Calculations on KRhH2F8 (space group P-1) with r2SCAN+rVV10 yield a computed minimum direct band gap of 0.40 eV.